With optB88-vdW//r2SCAN+rVV10, we obtain for the reaction [C6H3N3]H* + RuO4 → [C6H3N3]ORuO2(OH)* at a full inhibitor layer of benzotriazole (bound by benzotriazole → C6H4N3* + ½ H2; 4.7 per nm²) on bare Cu(111) (1.48 nm² cell) (remark: not checked against measurements) an E(adsorbed products) − E(separated reactants) of -1.59 eV. With rev-vdW-DF2, we obtain for the Ir(CH2CHCH2)(CO)3 + H → Ir(CO)3 + CH3CHCH2 reaction with all species adsorbed on Ir(111) (remark: this method puts whole depositions too far uphill; a bond is so stretched that an adsorbate may be little more than its pieces; a ligand is bound by another atom than usual) a ΔE_r (each adsorbed species calculated separately) of -0.06 eV.